DFT-r2SCAN predicts that Fr2PuO4 (I4/mmm) has an in-plane (ab) electron effective mass of 2.4 m_e. r2SCAN+rVV10 gives Y5Te8 (C2/m) a shortest Y–Te distance of 2.99 Å. r2SCAN+rVV10 predicts that Ba2LaGeS5 (Cmc21) has a plasma energy of 2.32 eV, an RMS Fermi velocity of 12.1 ×10⁵ m/s, a λ × ρ0 of 109 ×10⁻¹⁶ Ω m², a smallest principal plasma frequency of 0.09 eV, a ħω_p (max) of 4.02 eV and a product of resistivity and electron mean free path along the most favourable axis of 36.6 ×10⁻¹⁶ Ω m². DFT-r2SCAN gives Mn2Pd8S (P4/mmm) a logarithmic volume derivative of the magnetic moment of 0.17 and an inverse volume compressibility of 159 GPa. DFT-r2SCAN predicts that Ti3Pt7 (C2/m) has a ratio of absorption cross-section to particle volume for a small sphere suspended in water at wavelengths of 400 to 700 nm of 7.3 μm²/μm³ and a ratio of absorption cross-section to particle volume for a small sphere suspended in water at wavelengths of 700 to 1350 nm of 3.1 μm²/μm³. DFT-r2SCAN predicts that Ba3ZnSb2O9 (P-3m1) has a barium 5p occupation number per atom of 5.9, a barycentre of the filled part of the Ba 5p band referenced to the valence band edge Ev of -10.16 eV, a zinc 3d occupation number per atom of 10, a barycentre of the filled part of the Zn 3d band referenced to the valence band edge Ev of -4.24 eV, an antimony 5s occupation number per atom of 0.7 and a barycentre of the filled part of the Sb 5s band referenced to the valence band edge Ev of -8.01 eV. DFT-r2SCAN predicts that La2Au2Zn15 (R-3m) has an interband part of Im ε(ω) at a photon energy of 3 eV of 11 and an interband part of Im ε(ω) at a photon energy of 5 eV of 6.0. DFT-r2SCAN predicts that CrPd12Sb3 (P4/mmm) has a chromium 3d occupation number per atom of 4.8, an occupied Cr 3d band centre relative to EF of -1.47 eV, a palladium 4d occupation number per atom of 9.4, an occupied Pd 4d band centre relative to EF of -2.97 eV, an antimony 5s occupation number per atom of 1.6 and an occupied Sb 5s band centre relative to EF of -10.04 eV. DFT-r2SCAN gives Na2Sc2Sb2O (I4/mmm) an electric field gradient (EFG) Vzz at oxygen nuclei of -2.21 ×10²¹ V/m², a quadrupole asymmetry parameter for oxygen of 0.00, a magnitude of e²qQ/h at the O site of 1.37 MHz and a highest-frequency O NQR line of 0.410 MHz. r2SCAN+rVV10 gives CsMgPuSe3 (Cmcm) an unsigned on-site spin magnetic moment (Pu, w/ SOC) of 4.66 μB. r2SCAN+U+rVV10 gives K2WBr6 (I4/m) a site-averaged W spin moment (incl. induced contributions) of 2 μB. r2SCAN+U shifted to the HSE06 gap predicts that CeAsO3 (P21/m) has an optical absorption edge at 1 μm⁻¹ (direct transitions only) of 3.67 eV, a computed absorption onset relative to the band gap of 0.14 eV, an optical absorption edge at 10 μm⁻¹ (direct transitions only) of 5.43 eV, an α_direct at λ = 589 nm of 0.00 per μm and an ideal solar cell efficiency for a 0.5 μm thick absorber with direct absorption only of 0.5 %.